SiH3N(CH3)2 adsorbate on Si-terminated TaSi2(10-12) bearing 7.9 Cl atoms nm⁻², 1.53 nm² cell
functional: rev-vdW-DF2
remark: the surface itself rearranges; the layer rearranges into a higher form than its reference, and a lower one may exist; an adsorbed state may be short-lived; it may split as it lands; the layer has a lower arrangement that the search missed; may include a further rebuilding of the surface
shortest bond from adsorbate N to surface Si: 1.97 Å
shortest bond from adsorbate Si to surface Si: 2.49 Å
shortest bond from adsorbate Si to surface Ta: 2.53 Å
shortest bond from adsorbate H to surface Ta: 1.82 Å
C-N bond length within the adsorbate: 1.49 Å
N-Si bond length within the adsorbate: 1.89 Å